{"compound": "monoclinic Nb2ZrHfSe6Te2", "space_group": "Pm", "method": "LDA", "remark": "doubtful: it includes the strain energy of another functional's geometry", "energy of mixing from HfNbSe3Te and ZrNbSe3Te in the Pm structure [meV/atom]": 2.327}